{"formula": "amorphous InGaZnO₄ with 6.9 OH groups/nm²", "case": "surface Ga atom (bonded to 4 O, and to N of the adsorbate; 0.7 Å below the adsorbate-free surface's top heavy atom) beside reacted ZrCp(NMe2)3 (turned into C11H24N3Zr (with H from the slab, on Ga and O)), coverage = 0.86/nm2", "xc": "HSE06 ΔSCF on r²SCAN+rVV10 geometries", "remark": "its lab check passed, but had no case like this; one small patch, and a learned potential made the glass; the surface is metastable, as it has a lower form; its calibration, in a metal, may not carry over; other products may be lower", "core-level Ga 2p3/2 binding energy (from the vacuum level of the adsorbate-free surface, calibrated to one measured line) [eV]": 1122.30}